Q: What does HSE06 give for a neutral Na vacancy defect in GaI4In2Na (space group No. 10) (32-atom cell, from the pure elements) (remark: doubtful: it includes the strain energy of another functional's geometry)?
A: The defect formation energy is 2.43 eV.

Task: estimate the optB86b-vdW result for a neutral S-on-Sn antisite (site 1 of 4) in Sn4S7Te (space group Pm) (24-atom cell, from the pure elements) (remark: doubtful: it includes the strain energy of another functional's geometry).
Answer: defect formation energy 2.36 eV

Task: estimate the PBEsol result for a neutral Te-on-Pb antisite defect in CdPb2Se2Te (space group No. 164) (24-atom cell, from the pure elements).
Answer: defect formation energy 1.45 eV

Task: estimate the HSE06 result for a neutral Hf-on-Zr antisite in Hf2ZrAgN (space group P4/mmm) (30-atom cell, from the pure elements) (remark: doubtful: it includes the strain energy of another functional's geometry).
Answer: defect formation energy 0.15 eV

Q: What does PET-OMat-S (machine-learned potential) give for a neutral Ge vacancy defect (site 1 of 10) in Ge5Si2 (space group No. 160) (42-atom cell, Si-rich)?
A: The defect formation energy is 2.31 eV.

Task: estimate the r2SCAN+SOC result for a neutral Hf vacancy defect in ordered Hf0.5Ti1.5C (space group No. 194) (48-atom cell, from the pure elements) (remark: doubtful: it includes the strain energy of another functional's geometry).
Answer: defect formation energy 2.63 eV

Q: What does r2SCAN give for a neutral H interstitial in Ti2IrGe2 (space group P4/mnc) (40-atom cell, from the pure elements)?
A: The defect formation energy is 0.12 eV.

Q: What does PET-OMat-S+D3(BJ) (machine-learned potential) give for a neutral Sn-on-As antisite defect in AsLiSn (space group No. 166) (24-atom cell, from the pure elements)?
A: The defect formation energy is 0.95 eV.